(2×1) Ge(100) with one hydrogen atom chemisorbed on each atom of the surface dimers, etch step (*Ge)2(*GeH)GeCl + H2O(g) → (*Ge)2GeCl(OH) + *GeH2 (H2O breaking the Ge-Ge dimer bond), 1.28 nm² cell by transition-state theory on RPBE//r2SCAN+rVV10 (remark: r2SCAN+rVV10 missed its lab check on barriers) -> log10 of the rate of crossing the barrier in s⁻¹ (from the gas at 1 Torr, per free site, 25 °C) -22.2, log10 of the rate of crossing the barrier in s⁻¹ (from the gas at 1 Torr, per free site, 250 °C) -11.5, log10 of the rate of crossing the barrier in s⁻¹ (from the gas at 1 Torr, per free site, 600 °C) -5.8
α-cristobalite SiO2(101) with 4.9 single silanols per nm², reaction O-H* + Co(acac)3 → O-Co(acac)2* + Hacac (first ligand exchange), 1.63 nm² cell by HSE06-D3(BJ)//r2SCAN+rVV10 (remark: r2SCAN+rVV10 missed its lab check on barriers; a structure isn't fully relaxed; its electronic state is in doubt; the saddle may be that of another motion) -> activation barrier (from the adsorbed state) 1.32 eV, transition-state energy (relative to the separated reactants) -0.12 eV, reverse barrier (from the adsorbed products) 1.06 eV
interstitial oxygen near the interface between amorphous HfO2 and the underlying amorphous Al2O3, 3.2 Å into the amorphous HfO2 from interface 2, bonded to 1 Al + 1 Hf + 1 O at charge +2, bonded to 1 Al + 2 Hf at charge -2 by HISS (remark: one site in one model; the same calculation in HSE06 missed its lab check) -> effective correlation energy U (charge 0) 1.20 eV
(001)-oriented GaAs with a clean c(4×4)α surface, reaction PH2C(CH3)3(g) → PHC(CH3)3* + H* (dissociative adsorption; PHC(CH3)3 goes to the Ga atom and H to the As atom) at the two atoms of one dimer (bare Ga and bare As), the dimer is the middle one of its block, 1.28 nm² cell by r2SCAN+rVV10 -> length of the new P-Ga bond in the product 2.32 Å, length of the new H-As bond in the product 1.51 Å
transition state for the gas-phase ligand-exchange reaction SiH3OCH3 + AlH3 → SiH4 + AlH2(CH3O), singlet path by ωB97X-D3(BJ) -> magnitude of the imaginary frequency 217 cm-1, Si-Al distance (additional bond between the two reactants) 2.76 Å, Si-Al Mayer bond order (additional bond between the two reactants) 0.21, total Hirshfeld charge on the first reactant's atoms -0.02 e
a-GaZnO (Ga:Zn = 1:5), O atom (neighbours Ga at 1.86 Å (which has 5 O), Ga at 1.90 Å (4 O), Zn at 2.04 Å (4 O), Zn at 2.17 Å (4 O)), defect-free, quenched sample 6, 1 eV broadening, energy scale calibrated to ZnO's measured peak by r2SCAN with half a core hole (remark: such values missed their lab check; a learned potential made the glass) -> onset of the O K-edge absorption (where the cross-section reaches 0.25 Mb) 532.86 eV, centroid of the O K-edge absorption (over 528 to 548 eV) 539.08 eV, peak energy of the O K-edge absorption (1st of 2 peaks) 535.7 eV, peak energy of the O K-edge absorption (2nd of 2 peaks) 540.2 eV
a-Al2O3, one triplet O2 molecule by r2SCAN+rVV10 (remark: not checked against measurements; a learned potential made the glass; the search can miss sites where the gas takes an electron or reacts; for the intact gas, which may also react with the glass; in some cells the gas reacts beyond the saddle, or the gas is partly an ion, which semilocal DFT favours, or some of the gas's spin passes to the glass, or a lower path may be missing, or what the saddle joins is unconfirmed, or the barrier is only a lower bound for its path, or the top is approximate, as no saddle converged, or the gas only turns or shifts at the saddle) -> barrier to permeation (highest point of the easiest path through the glass, relative to the free gas, median over 5 cells) 4.39 eV, barrier to permeation with zero-point energy (highest point of the easiest path through the glass, relative to the free gas, median over 5 cells) 4.44 eV, barrier to diffusion (highest point of the easiest path through the glass, relative to the lowest site, median over 5 cells) 3.91 eV, barrier to diffusion with zero-point energy (highest point of the easiest path through the glass, relative to the lowest site, median over 5 cells) 3.92 eV
acetylacetone (enol) adsorbed on bare anatase TiO2(001), coverage 0.78 per nm², intact by RPBE-D3//r2SCAN+rVV10 (remark: the real surface's reconstruction is left out; the surface is metastable, as it has a lower form; at best metastable, as a reacted form is lower in r2SCAN+rVV10; a bond of the surface opens) -> adsorption energy (negative if bound) -1.63 eV